Calculations on AuAgS₄ (gold silver sulfide) (No. 13) with DFT-r2SCAN yield an E_form of -0.09 eV/atom.

Calculations on Hf₄TiS₅Se₅ (No. 156) with vdW-DF2 (remark: doubtful: the gap is so narrow that the bands may be crossed or inverted) yield a calculated direct band gap of 0.051 eV.

With HSEsol, we obtain for PuIn₃ intermetallic (No. 221) a net magnetization of 0.06 μB/atom.

With r2SCAN+D3(BJ), we obtain for BiIn₂YTe₆ (bismuth indium yttrium telluride) (No. 8) a volume of 33.7 A^3/atom.